Simulation summary

r²SCAN predicts that Ti3Ge in I4/mmm, No. 139 has a bulk elastic modulus of 120 GPa.
r²SCAN predicts that ScW2N4 in Pnnm, No. 58 has a bulk elastic modulus of 242 GPa.
r²SCAN+U gives Ba24Co7O36(NO4) in P-4m2, No. 115 a bulk elastic modulus of 76 GPa.
r²SCAN predicts that Lu8Al7SbO24 in P-1, No. 2 has a bulk elastic modulus of 206 GPa.
r²SCAN+rVV10 predicts that Cu3Ga4Se8 in C2 has a bulk elastic modulus of 59 GPa.
r²SCAN gives Sr4SnSe2S3 in R-3m, No. 166 a bulk elastic modulus of 51 GPa.
r²SCAN predicts that YRh3 in P6_3/mmc, No. 194 has a bulk elastic modulus of 181 GPa.
r²SCAN gives ZrTi3C2 in P-3m1, No. 164 a bulk elastic modulus of 133 GPa.
r²SCAN gives Sc3O4F in Pnma, No. 62 a bulk elastic modulus of 145 GPa.
GGA-PBEsol predicts that Cs2Zr9C6Bi2Te2 in R-3, No. 148 has a bulk elastic modulus of 46 GPa.
r²SCAN predicts that CsPd4Se2Cl4 in I-42m, No. 121 has a bulk elastic modulus of 31 GPa.
r²SCAN predicts that KHf3TiN5 in R3m, No. 160 has a bulk elastic modulus of 179 GPa.
r²SCAN predicts that Sc2Tc3Ge in P63/mmc has a bulk elastic modulus of 177 GPa.
r²SCAN predicts that Th2ZrO6 in C2/c, No. 15 has a bulk elastic modulus of 148 GPa.
r²SCAN predicts that ZnMnN2 in P3m1, No. 156 has a bulk elastic modulus of 214 GPa.
r²SCAN predicts that MoOs3Al2 in P-3m1, No. 164 has a bulk elastic modulus of 285 GPa.
r²SCAN gives NaNi2AlO6 in C2/m, No. 12 a bulk elastic modulus of 78 GPa.
r²SCAN predicts that Ba2Sc8Pd7Sb8S2 in P-4m2, No. 115 has a bulk elastic modulus of 84 GPa.
GGA-PBEsol gives TiRh3Ga2 in Cmmm a bulk elastic modulus of 214 GPa.
r²SCAN+U predicts that Na3VO4 (sodium orthovanadate) in I-42m, No. 121 has a bulk elastic modulus of 53 GPa.
r²SCAN predicts that LaMnSb2 in P4/nmm, No. 129 has a bulk elastic modulus of 63 GPa.
r²SCAN+U gives Cu2NiMn3O8 in Cm, No. 8 a bulk elastic modulus of 168 GPa.
r²SCAN+rVV10 predicts that Cs2Hf15Al3Bi6 in P-3m1 has a bulk elastic modulus of 49 GPa.
r²SCAN gives Ca6Au2Si9 in Fmmm, No. 69 a bulk elastic modulus of 68 GPa.
r²SCAN gives SnGe9 in I-4, No. 82 a bulk elastic modulus of 67 GPa.
r²SCAN+rVV10 gives Al2VS4 in Pnma a bulk elastic modulus of 82 GPa.
r²SCAN predicts that GdCuGaGe24Si32P5 in P1, No. 1 has a bulk elastic modulus of 81 GPa.
r²SCAN predicts that Ag2MgHfO4 in C2/c, No. 15 has a bulk elastic modulus of 125 GPa.
r²SCAN gives ScTiCu2As3 in R3m, No. 160 a bulk elastic modulus of 109 GPa.
GGA-PBEsol predicts that HfRe3N6 in P6_3/mcm, No. 193 has a bulk elastic modulus of 241 GPa.
r²SCAN+rVV10 predicts that NaNdGa4Se8 in Fddd, No. 70 has a bulk elastic modulus of 39 GPa.
r²SCAN gives delafossite LaCuO2 in R-3m a bulk elastic modulus of 108 GPa. As measured, it has a bulk modulus of 154 GPa (delafossite, rhombohedral, powder, high-pressure XRD).